DFT results

Q: What does SCAN give for NiPtAl4 (space group Pmmn) (2 + 2 superlattice) (remark: doubtful: it includes the strain energy of another functional's geometry)?
A: The formation energy per atom is -0.8 eV atom⁻¹.